Within HISS, monoclinic Zn4Ba3Ge2 (C2/m) is found to have a calculated electronic band gap of 0.0 eV. The (100) facet of tetragonal AlGaSrSe4 (P4/nbm) (7.7 Å thick film) was studied in HSE06, where its ionization potential equals 6.8 eV. The (101) facet of tetragonal Mo4Nb5 (I4/mmm) (12.1 Å thick film) was studied in HSE03, where its vacuum work function equals 3.7 eV. The (001) facet of monoclinic PtNi2F8 (C2/m) (8.3 Å thick film) was studied in r²SCAN (remark: not the ground state), where its ionization potential equals 7.4 eV. Within TM, a neutral oxygen vacancy (next to 1 Hf and 2 Mo) in orthorhombic MoHfO4 (Cmmm) (24-atom host supercell) (remark: doubtful: the average over energy may be far from the value at the Fermi level itself, and can even change the other way) is found to have a spin polarization near EF of 88.12 %. A (001) film of Ti5WRu6 (about 13 Å thick ({110} on the underlying cubic axes), with Al for the outermost Ru) was studied in HSE06, where its calculated electronic band gap equals 0.0 eV. The (100) facet of monoclinic W5Ta (C2/m) (14.3 Å thick film) was studied in HSE06 (remark: doubtful), where its electronic DOS in a window of about ±0.2 eV centered on the Fermi energy equals 0.446 states/eV per atom. Within DD-RSH-CAM, a neutral oxygen interstitial in tetragonal WV2HfO10 (P4) (28-atom host supercell) is found to have a calculated largest gap near EF of 3.452 eV and a calculated energy gap between occupied and unoccupied states of 3.452 eV. Within HSEsol, the (11-20) facet of hexagonal Cu2Ca2AsSb (P-6m2) (6.4 Å thick film) is found to have a calculated electronic band gap of 1.0 eV. Within HSE12s+SOC, the (100) facet of tetragonal InIr2Zr (I4/mmm) (6.4 Å thick film) (remark: doubtful: it includes the strain energy of another functional's geometry) is found to have a surface energy σ of 2.2 J/m2. A two-dimensional crystal of Ga2In2S3Te3 was studied in HISS+SOC (remark: doubtful), where its ionization potential equals 5.6 eV. Within r²SCAN, Mg substituting for Li in LiSr2CuO4 (P4/mmm) (1 in 4) (remark: doubtful: the moment doesn't fit the electron count, so bands are partly filled on this k-mesh) is found to have a total spin moment ms of the cell of 0.810 μB and a largest local magnetic moment (spin contribution) of 0.304 μB. Within optPBE-vdW, tetragonal FeNaP (P4/nmm) is found to have an electronic DOS in a window of about ±0.2 eV centered on the Fermi energy of 0.382 states/eV per atom. The (100) facet of tetragonal Cd2BeSeTe2 (I-4m2) (8.5 Å thick film) was studied in r²SCAN, where its ionization potential equals 5.4 eV. Within r²SCAN, bismuth substituting for selenium in fischesserite (AuAg3Se2) (site fraction 1/8) is found to have a lattice parameter a of 10.09 Å, an avg. dopant–NN distance (7 neighbors) of 2.914 Å and a relative change in volume per atom of 1.645 %. Chromium substituting for molybdenum in layered hexagonal MoMgN2 (Cr doping level: 25%) was studied in HSE06 (remark: doubtful: the step to a band edge, which was taken from another method's bands, may not hold here), where its calculated energy gap between occupied and unoccupied states equals 0.000 eV.